Formula & Space group & Theory & Mean interband contribution to Im ε between 800 and 2500 nm & Average C_abs/V of a small sphere in water (λ = 700–1350 nm) [μm² per μm³] & Average C_abs/V of a small sphere in water (λ = 400–700 nm) [μm² per μm³] \\
\hline
Ta2N & P-31m & r2SCAN & 20.9 & 4.3 & 10.7 \\
Nb2ScC3 & P-3m1 & r2SCAN & 18.8 & 9.9 & 11.0 \\